Relaxed structures from a DFT study of interstitial Al in BiSbTe3 (P2/m)

They can include metastable forms and reference structures, such as a clean host or a free molecule. Learned potentials proposed many of the starting structures, and made any amorphous part.

A periodic cell (AlBi10Sb10Te30, charge +3), relaxed in r2SCAN+rVV10:
51
Lattice="-7.5259 8.6777 0.0044 5.0161 4.3389 10.3884 2.5098 8.6777 -10.3928" pbc="T T T"
Sb 1.003 10.777 -8.564
Bi -2.552 13.123 -8.222
Te 0.011 8.698 -6.704
Te 0.108 12.968 -6.726
Te 3.756 10.844 -6.638
Te -3.868 15.265 -6.59
Te -1.203 6.5 -3.809
Te -1.214 10.848 -3.782
Te -1.288 15.187 -3.801
Te 2.383 8.687 -3.702
Te -5.128 13.008 -3.735
Te 2.374 13.056 -3.685
Te -1.198 19.524 -3.316
Sb 1.223 6.475 -2.079
Sb -6.27 10.758 -2.102
Bi -2.536 12.962 -2.057
Sb 1.106 15.172 -2.099
Bi -2.403 8.686 -2.024
Sb 1.219 10.844 -1.98
Bi 4.875 13.153 -1.91
Bi -2.665 17.221 -1.934
Te -0.027 4.311 0.028
Te -3.711 6.485 0.029
Te 3.749 6.48 0.018
Te 0.021 8.653 -0.007
Te -3.785 10.823 -0.037
Te 3.726 10.859 0.003
Te -0.026 13.046 -0.027
Te 7.5 13.025 -0.013
Te 3.678 15.261 0.035
Te -0.026 17.39 0.056
Sb -1.195 10.817 1.835
Sb -1.093 6.277 1.85
Bi -5.087 8.632 1.916
Sb -1.133 15.429 1.85
Bi 2.513 4.345 1.955
Sb 6.223 10.919 2.009
Bi 2.52 8.691 2.063
Bi 2.4 13.011 2.059
Te 1.222 6.461 3.73
Te -2.461 8.738 3.683
Te 5.119 8.71 3.681
Te 1.153 10.835 3.739
Te -2.441 12.926 3.679
Te 1.17 15.216 3.777
Al -3.757 10.83 4.52
Te 3.771 6.475 6.596
Te -0.09 8.715 6.677
Te -0.049 13 6.661
Bi 2.523 8.657 8.269
Sb -1.009 10.884 8.462

A periodic cell (AlBi10Sb10Te30, charge +1), relaxed in r2SCAN+rVV10 with forces of up to 0.11 eV/Å left:
51
Lattice="-7.5259 8.6777 0.0044 5.0161 4.3389 10.3884 2.5098 8.6777 -10.3928" pbc="T T T"
Sb 1.2 10.812 -8.49
Bi -2.462 13.043 -8.304
Te 0.088 8.657 -6.735
Te 3.716 10.709 -6.722
Te 0.126 12.958 -6.71
Te -3.857 15.252 -6.704
Al -2.521 17.335 -5.196
Te -1.201 6.475 -3.804
Te -1.236 10.877 -3.79
Te -5.129 13.002 -3.693
Te 2.367 13.041 -3.707
Te -1.225 15.29 -3.69
Te 2.512 8.693 -3.601
Bi -2.471 8.659 -2.086
Bi -2.536 13.014 -2.068
Bi 4.955 12.955 -2.112
Sb 1.23 6.449 -1.992
Sb -6.312 10.799 -2.009
Sb 1.194 10.868 -1.978
Sb 1.3 15.184 -1.922
Bi -2.507 17.374 -1.731
Te -3.7 6.448 -0.06
Te -3.767 10.844 -0.062
Te 7.442 13.002 -0.065
Te 0.011 4.333 -0.035
Te 3.749 6.478 0.042
Te -0.01 8.661 -0.013
Te 3.681 10.877 0.039
Te -0.027 12.99 0.02
Te 3.755 15.167 -0.011
Te 0.069 17.335 0.033
Bi -5.035 8.629 1.715
Sb 6.196 10.833 1.947
Bi 2.519 4.312 2.049
Sb -1.215 6.456 1.955
Sb -1.248 10.873 1.966
Sb -1.236 15.203 1.993
Bi 2.447 8.667 2.062
Bi 2.448 13.045 2.099
Te -2.53 8.631 3.581
Te 5.1 8.666 3.674
Te -2.411 12.997 3.673
Te 1.214 6.448 3.768
Te 1.179 10.843 3.787
Te 1.215 15.243 3.794
Te 3.782 6.421 6.576
Te -0.099 8.655 6.717
Te -3.677 10.752 6.678
Te -0.103 13 6.695
Bi 2.551 8.613 8.278
Sb -1.195 10.825 8.42

A periodic cell (AlBi10Sb10Te30, charge +1, atomic moments summing to 1.1 μB), relaxed in r2SCAN+rVV10:
51
Lattice="-7.5259 8.6777 0.0044 5.0161 4.3389 10.3884 2.5098 8.6777 -10.3928" pbc="T T T"
Te 2.498 8.706 -10.36
Sb 1.23 10.833 -8.379
Bi -2.496 13.063 -8.345
Te 0.06 8.661 -6.697
Te 0.118 13.031 -6.707
Te 3.682 10.854 -6.61
Te -3.811 15.206 -6.617
Te -1.173 6.496 -3.79
Te -1.205 10.828 -3.783
Te -1.222 15.167 -3.792
Te 2.45 8.689 -3.701
Te -5.136 12.997 -3.693
Te 2.419 13.028 -3.696
Bi -2.461 8.632 -2.076
Bi -2.523 12.967 -2.056
Sb 1.278 6.515 -2.021
Sb 1.258 10.828 -2.01
Sb -6.387 10.928 -1.991
Bi 5.005 13.06 -1.995
Sb 1.176 15.12 -2.042
Bi -2.501 17.286 -1.992
Te 0.005 13.045 -0.053
Te 0 4.334 -0.004
Te -3.739 6.525 0.028
Te 0.011 8.648 -0.045
Te -3.786 10.825 -0.035
Te 3.762 10.845 -0.007
Te -3.759 15.161 -0.005
Te 3.758 15.204 -0.006
Te -0.007 17.322 0.042
Sb -1.251 10.809 1.696
Bi 2.46 4.3 2.018
Sb -1.139 6.42 1.983
Bi 2.519 8.632 1.981
Sb 6.265 10.863 1.994
Bi 2.499 13.081 1.984
Sb -1.178 15.25 2.029
Bi -5.063 8.721 2.07
Te -2.405 12.93 3.646
Te 5.104 8.663 3.683
Te -2.397 8.812 3.656
Te 1.162 10.845 3.668
Te 1.222 6.499 3.761
Te 1.221 15.202 3.782
Al -1.26 10.846 5.191
Te 3.795 6.515 6.616
Te -0.107 8.759 6.734
Te -3.676 10.848 6.717
Te -0.111 12.876 6.728
Bi 2.554 8.71 8.362
Sb -1.258 10.882 8.686

A periodic cell (AlBi10Sb10Te30, charge +2, atomic moments summing to 0.5 μB), relaxed in r2SCAN+rVV10:
51
Lattice="-7.5259 8.6777 0.0044 5.0161 4.3389 10.3884 2.5098 8.6777 -10.3928" pbc="T T T"
Sb 1.204 10.773 -8.467
Bi -2.445 13.032 -8.311
Te 0.065 8.654 -6.714
Te 3.732 10.717 -6.698
Te 0.136 12.939 -6.716
Te -3.827 15.26 -6.686
Al -2.519 17.336 -5.203
Te -1.19 6.486 -3.806
Te -1.232 10.872 -3.784
Te -5.144 12.989 -3.708
Te 2.356 13.063 -3.699
Te -1.241 15.282 -3.714
Te -1.203 19.415 -3.725
Te 2.539 8.692 -3.631
Bi -2.46 8.654 -2.082
Bi -2.566 13.005 -2.072
Bi 4.936 12.964 -2.105
Sb 1.234 6.436 -1.991
Sb -6.31 10.782 -2.034
Sb 1.189 10.889 -1.982
Sb 1.291 15.227 -1.943
Bi -2.51 17.368 -1.728
Te -3.723 6.444 -0.062
Te -3.756 10.859 -0.061
Te 7.45 12.987 -0.067
Te 0.012 4.338 -0.025
Te 3.737 6.465 0.04
Te -0.007 8.662 -0.012
Te 3.706 10.877 0.042
Te -0.028 12.985 0.005
Te 3.756 15.17 -0.013
Te 0.059 17.35 0.042
Bi -5.034 8.632 1.712
Sb -1.21 6.435 1.959
Sb -1.249 10.884 1.968
Sb 6.184 10.861 1.957
Sb -1.238 15.219 2.017
Bi 2.548 4.319 2.055
Bi 2.443 8.67 2.062
Bi 2.427 13.044 2.102
Te -2.558 8.633 3.608
Te 5.092 8.674 3.681
Te -2.396 13.01 3.69
Te 1.211 6.454 3.761
Te 1.173 10.836 3.785
Te 1.212 15.233 3.794
Te 3.784 6.43 6.573
Te -0.08 8.663 6.697
Te -0.094 12.99 6.689
Bi 2.574 8.618 8.268
Sb -1.184 10.798 8.412

A periodic cell (AlBi10Sb10Te30, charge +3), relaxed in r2SCAN+rVV10:
51
Lattice="-7.5259 8.6777 0.0044 5.0161 4.3389 10.3884 2.5098 8.6777 -10.3928" pbc="T T T"
Sb 1.264 10.867 -8.478
Bi -2.35 12.865 -8.518
Te 0.062 8.695 -6.747
Te 0.133 12.978 -6.728
Te 3.734 10.826 -6.646
Te -3.776 15.21 -6.613
Al 2.523 8.67 -5.827
Te -1.213 6.491 -3.777
Te -1.186 15.187 -3.785
Te -1.192 10.888 -3.728
Te -5.18 12.993 -3.726
Te 2.398 13.046 -3.683
Te 2.427 8.686 -3.273
Bi 5.081 12.934 -2.118
Bi -2.616 13.026 -2.112
Sb 1.254 15.19 -2.08
Bi -2.469 8.669 -2.044
Sb -6.304 10.775 -2.021
Bi -2.274 17.401 -2.015
Sb 1.099 6.321 -1.898
Sb 1.107 11.033 -1.833
Te -0.019 4.298 0.007
Te -3.734 6.495 -0.016
Te 3.751 6.547 0.017
Te -0.002 8.683 -0.002
Te -3.76 10.857 -0.018
Te 3.79 10.855 0.024
Te -0.094 13.094 -0.001
Te 3.783 15.154 0.023
Te -0.01 21.666 -0.023
Te 0.037 17.363 0.059
Bi 2.633 4.51 1.858
Bi -4.937 8.653 1.893
Sb 6.241 10.79 1.856
Bi 2.263 12.984 1.903
Sb -1.177 6.521 2.03
Sb -1.286 10.833 2.016
Bi 2.452 8.725 2.053
Sb -1.258 15.283 2.129
Te -2.419 8.657 3.669
Te 5.066 8.714 3.71
Te -2.44 13.014 3.696
Te 1.23 15.201 3.743
Te 1.243 6.501 3.753
Te 1.162 10.868 3.765
Te 3.812 6.477 6.577
Te -3.652 10.838 6.571
Te -0.085 8.694 6.657
Te -0.071 13.018 6.682
Bi 2.517 8.616 8.276
Sb -1.175 10.861 8.413

A periodic cell (AlBi10Sb10Te30, charge +3), relaxed in r2SCAN+rVV10:
51
Lattice="-7.5259 8.6777 0.0044 5.0161 4.3389 10.3884 2.5098 8.6777 -10.3928" pbc="T T T"
Te 2.484 8.72 -10.346
Sb 1.209 10.868 -8.319
Bi -2.497 13.085 -8.299
Te 0.058 8.672 -6.666
Te 0.108 13.035 -6.656
Te 3.682 10.858 -6.592
Te -3.81 15.22 -6.59
Te -1.155 6.496 -3.783
Te -1.188 10.809 -3.779
Te -1.23 15.159 -3.785
Te 2.474 8.696 -3.705
Te -5.12 13.004 -3.691
Te 2.415 13.034 -3.685
Bi -2.5 12.942 -2.085
Sb 1.319 6.5 -2.042
Bi -2.387 8.617 -2.034
Sb 1.297 10.821 -2.017
Sb -6.409 10.905 -1.958
Bi 4.974 13.081 -1.978
Sb 1.14 15.108 -2.003
Bi -2.485 17.287 -1.991
Te 0.007 4.347 -0.005
Te -3.741 6.534 0.047
Te 0.033 8.643 -0.022
Te -3.764 10.823 -0.018
Te 3.772 10.847 0.006
Te 0.024 13.049 -0.045
Te -3.732 15.172 0.009
Te 3.751 15.2 0.004
Te -0.012 17.317 0.074
Sb -1.239 10.818 1.696
Bi 2.465 4.258 2.008
Bi 2.578 8.597 1.97
Bi -5.123 8.729 2.042
Sb 6.252 10.868 2.045
Bi 2.507 13.094 2.002
Sb -1.116 15.259 2.02
Sb -1.143 6.536 2.08
Te -2.404 8.775 3.65
Te -2.379 12.885 3.65
Te 5.13 8.655 3.7
Te 1.156 10.837 3.696
Te 1.26 6.48 3.765
Te 1.246 15.212 3.807
Al -1.195 10.899 5.21
Te 3.78 6.545 6.654
Te -3.632 10.86 6.713
Te -0.125 8.806 6.763
Te -0.1 12.928 6.802
Bi 2.54 8.757 8.375
Sb -1.256 10.894 8.721

A periodic cell (AlBi10Sb10Te30, charge +2, atomic moments summing to 0.6 μB), relaxed in r2SCAN+rVV10:
51
Lattice="-7.5259 8.6777 0.0044 5.0161 4.3389 10.3884 2.5098 8.6777 -10.3928" pbc="T T T"
Sb 1.355 10.902 -8.353
Bi -2.454 12.962 -8.417
Te 0.122 8.567 -6.755
Te 0.099 12.983 -6.689
Te -3.859 15.182 -6.723
Te 3.749 10.875 -6.597
Al 1.295 6.57 -5.164
Te -1.179 15.174 -3.784
Te -1.144 6.541 -3.661
Te -1.245 10.877 -3.747
Te 2.404 12.982 -3.7
Te 2.431 8.636 -3.609
Te -5.133 13.166 -3.617
Bi 5.016 12.96 -2.067
Bi -2.557 8.737 -1.981
Sb -6.364 10.794 -1.999
Sb 1.13 10.872 -1.977
Bi -2.467 13.08 -1.997
Sb 1.299 15.168 -2.046
Bi -2.412 17.317 -2.043
Sb 1.244 6.547 -1.657
Te -3.759 6.519 0.014
Te 3.789 6.544 0.042
Te 3.734 10.829 -0.03
Te -3.779 10.878 0.024
Te 0 13.03 -0.007
Te 3.789 15.177 -0.01
Te 0.045 17.335 -0.046
Te -0.003 4.342 0.066
Te -0.046 8.735 0.075
Sb 6.298 10.822 1.686
Sb -1.269 6.529 2.041
Bi -5.006 8.756 2.007
Bi 2.457 12.973 1.989
Bi 2.517 4.402 2.075
Bi 2.414 8.72 2.054
Sb -1.284 10.885 2.051
Sb -1.166 15.22 2.099
Te 5.113 8.77 3.649
Te -2.446 8.688 3.721
Te -2.402 13.078 3.735
Te 1.195 6.535 3.796
Te 1.182 10.881 3.789
Te 1.251 15.182 3.774
Te 3.79 6.498 6.619
Te -3.7 10.833 6.615
Te -0.046 8.698 6.686
Te -0.097 13.069 6.701
Bi 2.518 8.628 8.397
Sb -1.233 10.831 8.382
Te -2.491 13.043 10.34

A periodic cell (AlBi10Sb10Te30, charge +1), relaxed in r2SCAN+rVV10 with forces of up to 0.15 eV/Å left:
51
Lattice="-7.5259 8.6777 0.0044 5.0161 4.3389 10.3884 2.5098 8.6777 -10.3928" pbc="T T T"
Sb 1.247 10.891 -8.259
Bi -2.519 13.036 -8.313
Te 0.081 8.682 -6.609
Te 3.731 10.868 -6.552
Te 0.062 13.023 -6.606
Te -3.762 15.26 -6.607
Te -4.872 13.572 -3.751
Te -1.151 6.5 -3.663
Te -1.25 10.853 -3.688
Te -1.141 15.215 -3.681
Te 2.385 8.786 -3.573
Te 2.362 13.004 -3.608
Bi -2.504 8.638 -2.004
Bi 4.94 12.988 -1.974
Bi -2.489 13.074 -1.988
Bi -2.489 17.355 -1.961
Sb 1.281 6.612 -1.866
Sb 1.195 10.869 -1.885
Sb 1.224 15.179 -1.887
Al -6.279 10.876 -1.01
Te 0.02 0.091 0
Te 0.026 4.297 0.011
Te -3.818 10.886 -0.02
Te -3.813 6.514 0.065
Te 3.772 6.506 0.076
Te -0.061 8.721 0.107
Te 3.745 10.846 0.068
Te -0.035 13.037 0.143
Te 3.783 15.201 0.088
Te -0.033 17.326 0.096
Bi 2.482 8.663 2.029
Bi 2.503 4.384 2.134
Sb -1.311 6.6 2.133
Bi -5.027 8.73 2.09
Sb -1.156 10.898 2.147
Bi 2.518 13.049 2.059
Sb -1.213 15.202 2.054
Sb 6.255 10.849 2.166
Te 1.123 6.522 3.793
Te -2.434 8.678 3.786
Te 5.091 8.711 3.757
Te 1.273 10.814 3.79
Te -2.457 13.011 3.78
Te 1.217 15.191 3.826
Te 3.381 6.503 6.554
Te 0.025 12.595 6.611
Te -3.747 10.852 6.705
Sb -1.243 15.252 6.728
Te -0.138 8.665 6.809
Bi 2.476 8.706 8.449
Sb -1.294 10.794 8.493

A periodic cell (AlBi10Sb10Te30, charge +3), relaxed in r2SCAN+rVV10 with forces of up to 0.13 eV/Å left:
51
Lattice="-7.5259 8.6777 0.0044 5.0161 4.3389 10.3884 2.5098 8.6777 -10.3928" pbc="T T T"
Sb 1.273 10.843 -8.346
Bi -2.557 13.104 -8.293
Te 0.096 8.666 -6.688
Te 0.128 12.996 -6.738
Te 3.716 10.852 -6.637
Te -3.85 15.204 -6.594
Te -1.141 6.488 -3.801
Te -1.221 10.855 -3.787
Te -1.202 15.213 -3.778
Te 2.445 8.707 -3.699
Te -5.072 13.019 -3.727
Te 2.39 13.066 -3.687
Sb -6.251 10.741 -2.16
Sb 1.312 6.526 -2.05
Bi -2.437 8.627 -2.084
Sb 1.196 10.835 -2.058
Bi -2.618 12.843 -1.896
Bi 4.868 13.171 -1.902
Sb 1.253 15.183 -1.945
Bi -2.558 17.388 -1.925
Te -3.771 6.502 -0.054
Te 3.759 15.222 -0.051
Te 0.118 4.258 -0.036
Te 0.019 8.672 -0.037
Te -3.731 10.81 -0.049
Te 3.754 10.866 -0.006
Te 0.036 13.063 -0.034
Te -3.741 15.185 -0.012
Te 0.026 17.392 -0.004
Sb -1.085 6.313 1.791
Sb -1.081 11.029 1.862
Bi -5.242 8.636 1.99
Bi 2.484 8.685 2.01
Sb 6.209 10.835 1.953
Sb -1.204 15.26 1.998
Bi 2.634 4.334 2.079
Bi 2.513 13.076 2.083
Te -2.411 8.662 3.239
Te 1.207 6.47 3.696
Te 5.097 8.677 3.675
Te 1.233 10.859 3.738
Te -2.328 13.04 3.693
Te 1.22 15.215 3.785
Al -2.505 8.695 5.785
Te 3.802 6.49 6.614
Te -3.729 10.828 6.584
Te -0.032 12.973 6.643
Te -0.042 8.67 6.708
Bi 2.771 8.714 8.448
Sb -1.208 10.892 8.496
Te 4.991 4.337 10.304

A periodic cell (AlBi10Sb10Te30, charge +2, atomic moments summing to 0.6 μB), relaxed in r2SCAN+rVV10:
51
Lattice="-7.5259 8.6777 0.0044 5.0161 4.3389 10.3884 2.5098 8.6777 -10.3928" pbc="T T T"
Sb 1.294 10.825 -8.694
Bi -2.559 12.966 -8.402
Te 0.133 12.901 -6.767
Te 0.103 8.757 -6.733
Te 3.686 10.843 -6.722
Te -3.753 15.172 -6.616
Al 1.317 10.943 -5.157
Te -1.214 6.493 -3.77
Te -1.222 15.21 -3.754
Te -1.123 10.868 -3.664
Te -5.092 13.064 -3.689
Te 2.404 8.813 -3.637
Te 2.451 12.972 -3.601
Sb 1.184 6.463 -2.012
Bi -2.489 8.62 -1.988
Sb -6.23 10.835 -2.007
Bi 5.143 12.974 -2.03
Bi -2.533 13.07 -1.985
Sb 1.145 15.225 -1.972
Bi -2.464 17.406 -2.015
Sb 1.261 10.895 -1.662
Te 0.032 4.355 -0.045
Te -3.723 6.5 0.001
Te 3.766 6.533 0.013
Te -7.458 8.653 -0.036
Te -3.742 10.853 0.013
Te 3.809 10.869 0.034
Te 3.754 15.162 -0.03
Te 0.009 17.365 -0.018
Te 0.013 8.672 0.061
Te -0.023 13.057 0.062
Bi 2.531 4.413 2.001
Sb -1.14 6.572 2.027
Bi -4.941 8.619 1.984
Sb -1.248 10.869 2.036
Bi 2.444 13.049 2.049
Sb -1.272 15.216 2.046
Bi 2.533 8.735 2.07
Sb 6.363 10.889 2.094
Te -2.39 8.644 3.705
Te 5.138 8.724 3.726
Te -2.43 13.022 3.719
Te 1.254 6.534 3.79
Te 1.218 10.87 3.79
Te 1.202 15.205 3.783
Te 3.845 6.486 6.614
Te -3.669 10.831 6.613
Te -0.09 8.647 6.695
Te -0.034 13.03 6.684
Bi 2.526 8.619 8.329
Sb -1.201 10.833 8.352

A periodic cell (AlBi20Sb20Te60, charge +2, atomic moments summing to 0.6 μB), relaxed in r2SCAN+rVV10:
101
Lattice="10.0357 4.3389 -10.3972 -2.5098 13.0166 10.3928 12.5419 4.3389 10.384" pbc="T T T"
Te 7.592 4.337 -6.675
Te 11.216 6.496 -6.641
Te 13.9 6.554 -3.775
Te 9.977 4.384 -3.703
Te 6.327 6.543 -3.736
Te 9.957 8.713 -3.665
Bi 5.018 4.346 -2.037
Sb 8.752 6.53 -1.975
Sb 16.313 6.592 -1.985
Bi 12.559 8.699 -2.043
Sb 8.838 10.865 -1.926
Te 3.76 2.164 0.003
Te 7.522 4.33 -0.029
Te 3.753 6.504 -0.006
Te 11.295 6.51 -0.002
Te 7.528 8.684 0.02
Te 15.069 8.678 -0.031
Te 11.288 10.849 -0.011
Te 18.813 10.846 -0.009
Te 7.511 17.344 0.007
Te 7.585 13.019 0.075
Sb 13.76 15.217 1.925
Bi 2.491 4.314 2.036
Bi 10.061 4.354 1.972
Sb 6.297 6.485 1.966
Sb 13.811 6.52 1.985
Bi 10.031 8.668 2.029
Sb 21.34 10.815 1.972
Sb 13.828 10.87 2.015
Bi 17.587 13.022 1.981
Sb 6.287 15.185 2.049
Bi 10.005 17.352 2.028
Bi 2.457 8.63 2.084
Bi 17.539 8.704 2.085
Sb 6.287 10.816 2.061
Bi 10.041 13.011 2.099
Te 5.092 4.303 3.658
Te 8.722 6.47 3.727
Te 5.073 8.63 3.695
Te 12.62 8.676 3.681
Te 5.081 13 3.726
Te 12.651 13.024 3.688
Te 20.138 12.991 3.671
Te 16.272 15.267 3.665
Te 12.606 17.345 3.656
Te 1.149 6.459 3.768
Te 16.224 6.516 3.773
Te 8.729 10.823 3.785
Te 16.235 10.897 3.757
Te 8.723 15.185 3.785
Al 17.557 17.354 5.187
Te 3.834 6.519 6.634
Te 11.356 6.456 6.62
Te 3.818 10.846 6.6
Te 11.366 10.836 6.604
Te 3.811 15.208 6.6
Te 11.396 15.202 6.623
Te 7.453 4.362 6.707
Te -0.066 8.687 6.728
Te 7.459 8.678 6.668
Te 14.971 8.676 6.696
Te 7.46 13.031 6.659
Te 14.98 13.013 6.72
Te 18.835 15.277 6.708
Te 15.124 17.357 6.769
Bi 10.053 8.648 8.292
Sb 6.253 10.847 8.336
Bi 2.499 13.021 8.286
Bi 10.059 13.019 8.291
Sb 6.254 15.215 8.323
Bi 10.083 17.4 8.301
Bi 10.004 4.331 8.395
Sb 6.251 6.539 8.406
Sb 13.763 6.483 8.363
Bi 2.535 8.679 8.358
Sb 13.779 10.832 8.392
Bi 17.53 12.999 8.405
Sb -1.221 10.814 8.46
Sb 13.776 15.11 8.452
Bi 17.565 17.343 8.687
Te 8.81 10.809 10.322
Te 4.955 13.013 10.312
Te 8.802 15.219 10.311
Te 5.029 8.688 10.378
Te 12.522 8.675 10.408
Te 1.252 10.846 10.391
Te 12.538 13.018 10.356
Te 12.544 17.352 10.414
Te 16.272 19.561 10.447
Te 16.279 15.15 10.459
Bi 7.516 13.027 12.084
Sb 3.702 15.168 12.312
Sb 11.305 15.258 12.318
Sb 11.278 10.762 12.363
Bi 15.023 17.352 12.479
Te 9.958 13.013 14.002
Te 10.101 17.356 14.049
Te 6.246 15.094 14.063
Te 13.685 15.168 14.147
Te 8.809 15.103 17.105
Te 12.431 17.346 17.083

A periodic cell (AlBi20Sb20Te60, charge +3), relaxed in r2SCAN+rVV10:
101
Lattice="10.0357 4.3389 -10.3972 -2.5098 13.0166 10.3928 12.5419 4.3389 10.384" pbc="T T T"
Te 10.057 4.361 -10.343
Te 7.61 4.327 -6.632
Te 11.226 6.504 -6.567
Te 6.341 6.522 -3.752
Te 13.876 6.535 -3.765
Te 9.978 4.359 -3.695
Te 9.972 8.703 -3.678
Bi 5.023 4.369 -2.057
Bi 12.554 8.723 -2.06
Sb 8.768 6.539 -2.003
Sb 16.307 6.523 -2.026
Sb 8.774 10.86 -1.955
Te 7.508 4.354 -0.017
Te 3.751 6.493 0.026
Te 11.304 6.549 -0.011
Te 7.532 8.689 0.023
Te 15.075 8.73 0.044
Te 11.312 10.869 0.022
Te 7.547 13.021 0.049
Te 3.756 2.172 0.058
Sb 13.919 6.752 1.821
Bi 9.999 4.423 1.907
Sb 6.277 6.524 1.995
Bi 10.034 8.708 2.047
Sb 6.278 10.834 2.05
Sb 13.818 10.941 2.038
Sb 6.278 15.173 2.03
Bi 2.517 4.346 2.123
Bi 2.478 8.621 2.102
Bi 17.592 8.718 2.097
Sb 21.344 10.796 2.068
Bi 10.031 13.018 2.076
Bi 17.537 13.055 2.126
Sb 13.854 15.213 2.096
Bi 9.984 17.327 2.122
Te 5.112 4.328 3.689
Te 8.716 6.518 3.735
Te 16.229 6.558 3.745
Te 5.084 8.672 3.723
Te 12.642 8.73 3.669
Te 5.08 13.018 3.728
Te 20.163 13.018 3.699
Te 12.615 17.405 3.695
Te 1.152 6.483 3.792
Te 8.717 10.857 3.786
Te 16.246 10.884 3.813
Te 12.62 13.059 3.75
Te 8.698 15.167 3.814
Te 16.262 15.25 3.801
Te 3.843 6.542 6.625
Te 11.321 6.484 6.628
Te 11.369 10.85 6.621
Te 3.839 10.853 6.637
Te 3.832 15.205 6.625
Te 11.357 15.199 6.628
Te 7.471 4.37 6.735
Te 7.489 8.704 6.678
Te 14.979 8.674 6.677
Te 7.464 13.022 6.693
Te 14.995 13.022 6.711
Te 18.874 15.193 6.686
Te 14.985 17.355 6.731
Te -0.045 8.701 6.774
Sb 13.742 6.419 8.228
Sb 6.278 6.626 8.343
Bi 10.068 8.714 8.341
Bi 2.562 13.028 8.325
Bi 10.052 13.033 8.344
Bi 10.057 17.385 8.341
Bi 2.554 8.682 8.412
Sb 6.254 10.893 8.391
Sb 13.819 10.863 8.354
Bi 17.582 13.006 8.397
Sb 6.275 15.216 8.369
Sb 13.759 15.183 8.396
Bi 17.477 17.209 8.521
Bi 9.929 4.469 8.567
Sb -1.066 10.807 8.631
Te 8.758 6.592 10.45
Te 5.046 8.708 10.422
Te 12.563 8.652 10.443
Te 8.794 10.834 10.391
Te 1.327 10.87 10.449
Te 5.015 13.02 10.38
Te 12.551 13.005 10.397
Te 16.268 15.137 10.447
Te 8.791 15.196 10.365
Te 12.556 17.377 10.396
Te 16.293 19.546 10.433
Sb 11.385 10.629 12.211
Sb 3.567 15.195 12.195
Bi 7.515 13 12.307
Sb 11.374 15.194 12.251
Bi 15.034 17.363 12.473
Te 10.082 13.075 14.074
Te 13.716 15.184 14.141
Te 10.076 17.329 14.055
Te 6.304 15.208 14.155
Al 8.813 15.206 14.907
Te 12.491 17.312 17.085
Te 8.855 15.198 17.474

A periodic cell (AlBi20Sb20Te60, charge +1), relaxed in r2SCAN+rVV10:
101
Lattice="10.0357 4.3389 -10.3972 -2.5098 13.0166 10.3928 12.5419 4.3389 10.384" pbc="T T T"
Te 7.587 4.353 -6.688
Te 11.23 6.516 -6.623
Te 6.394 6.535 -3.757
Te 13.865 6.515 -3.763
Te 9.974 4.347 -3.7
Te 9.975 8.675 -3.692
Bi 5.065 4.39 -2.063
Sb 8.793 6.504 -1.995
Sb 16.283 6.513 -1.999
Bi 12.563 8.688 -2.043
Sb 8.765 10.823 -1.987
Te 3.697 2.168 -0.076
Te 7.526 4.33 -0.007
Te 3.742 6.489 -0.049
Te 11.303 6.525 0.014
Te 7.512 8.666 0.015
Te 15.056 8.694 -0.005
Te 11.286 10.85 0.002
Te 7.512 12.992 0.027
Te 11.292 15.182 0.004
Sb 6.267 6.516 1.941
Bi 10.032 4.362 1.987
Sb 13.809 6.528 2.003
Bi 2.521 8.676 1.961
Bi 10.017 8.685 2.034
Bi 17.552 8.699 1.992
Sb 6.3 10.822 1.982
Sb 13.824 10.877 1.971
Sb 21.321 10.855 2.043
Bi 10.03 13.002 2.029
Bi 17.568 13.056 1.958
Sb 13.824 15.192 1.986
Bi 2.51 4.364 2.071
Sb 6.258 15.125 2.095
Bi 10.038 17.328 2.074
Te 5.077 4.354 3.702
Te 8.629 6.509 3.692
Te 16.26 6.533 3.737
Te 5.075 8.669 3.663
Te 12.611 8.722 3.679
Te 16.286 10.934 3.67
Te 5.078 13.019 3.701
Te 12.623 13.038 3.68
Te 20.134 13.029 3.684
Te 16.253 15.204 3.724
Te 12.613 17.353 3.708
Te 1.213 6.531 3.763
Te 8.707 10.851 3.761
Te 8.728 15.184 3.783
Te 10.869 6.521 6.431
Te 15.183 9.135 6.526
Te 3.835 6.508 6.635
Sb 13.795 6.513 6.622
Te 3.875 10.819 6.635
Te 11.351 10.871 6.603
Te 3.827 15.178 6.622
Te 11.365 15.22 6.62
Te 18.888 15.188 6.627
Te 7.42 4.313 6.708
Te -0.071 8.602 6.718
Te 7.423 8.707 6.696
Te 7.461 13.031 6.682
Te 14.98 13.106 6.697
Te 14.989 17.37 6.697
Bi 9.993 4.333 8.347
Bi 9.998 8.723 8.328
Bi 2.559 12.969 8.342
Bi 10.057 13.04 8.326
Bi 17.586 17.369 8.347
Sb 6.253 6.521 8.407
Bi 2.53 8.666 8.367
Sb -1.236 10.758 8.408
Sb 6.28 10.875 8.392
Sb 13.809 10.95 8.369
Bi 17.578 13.037 8.355
Sb 6.256 15.19 8.386
Sb 13.78 15.233 8.397
Bi 10.039 17.367 8.35
Al 13.788 6.513 9.298
Te 12.579 4.383 10.312
Te 12.576 8.639 10.308
Te 8.792 6.523 10.373
Te 5.022 8.7 10.376
Te 8.815 10.903 10.371
Te 5.025 13.041 10.402
Te 12.517 13.053 10.39
Te 8.78 15.205 10.378
Te 16.313 15.197 10.372
Te 12.524 17.375 10.419
Te 16.312 19.524 10.388
Sb 11.318 15.202 12.334
Bi 7.512 13.019 12.38
Bi 15.028 17.358 12.392
Sb 11.289 10.919 12.475
Sb 3.837 15.194 12.486
Te 10.099 13.026 14.083
Te 13.764 15.136 14.061
Te 6.214 15.199 14.15
Te 10.096 17.37 14.064
Te 8.858 15.188 17.023
Te 12.683 16.901 16.954
